Calculated properties

With MACE-MPA-0+D3(BJ) (machine-learned potential), we obtain for SnGeO4 (Pmn21) (+1.5% uniaxial strain along [100]) a total energy per atom referenced to zero strain of 2.070 meV per atom and a uniaxial tensile stress (negative in compression) of 4.076 GPa.